Cu (Fm-3m), Co-Mn pair (Co on Cu's site and Mn on Cu's site), 108-site supercell; RPBE on rescaled r2SCAN geometries (remark: not checked against measurements; only an order of magnitude, with no vibrational entropy); equilibrium log₁₀[c_pair/(c1 c2)] in dilute solution at 100 °C (c1 and c2 for unpaired atoms, all concentrations per host atom) 3.2; equilibrium log₁₀[c_pair/(c1 c2)] in dilute solution at 400 °C (c1 and c2 for unpaired atoms, all concentrations per host atom) 2.4
Ru (P63/mmc), F-S pair (F off-centre on a vacant Ru site and S on Ru's site), 96-site supercell; RPBE on rescaled r2SCAN geometries (remark: not checked against measurements; may include binding to the vacancy beside F; the two sharing one site, which wasn't tried, may be lower; the interaction reaches far, so further shells and periodic images may matter; only an order of magnitude, with no vibrational entropy); equilibrium log₁₀[c_pair/(c1 c2)] in dilute solution at 100 °C (c1 and c2 for unpaired atoms, all concentrations per host atom) 18.0; equilibrium log₁₀[c_pair/(c1 c2)] in dilute solution at 400 °C (c1 and c2 for unpaired atoms, all concentrations per host atom) 10.0